Calculated properties

crystal & symmetry & theory & V/N [Å^3/atom] \\
\hline
K2TbPuTe4 & P2/m & r2SCAN+rVV10 & 35.8 \\